{"compound": "uncovered W(110) compared with OH/NH-terminated β-Si3N4(0001) (6.0 and 6.0 per nm² respectively)", "system": "initial uptake of tetrakis(dimethylamido)hafnium after the inhibitor bis(dimethylamino)dimethylsilane (100 Pa; a full layer wherever it stays), 10 Pa precursor partial pressure", "method": "transition-state theory on rev-vdW-DF2//r2SCAN+rVV10 (no better than guessing on published processes)", "remark": "this method missed its lab check on sticking probabilities; first steps on ideal surfaces, not a film's selectivity; the slab has a lower form; this approach missed its lab check on selectivity; uptake on W(110) may be too high; uptake on hydroxylated Si3N4 is rough", "log₁₀(r(W(110))/r(hydroxylated Si3N4)), T = 150 °C": -21.8, "log₁₀(r(W(110))/r(hydroxylated Si3N4)), T = 250 °C": -19.7, "log₁₀(r(W(110))/r(hydroxylated Si3N4)), T = 350 °C": -17.9}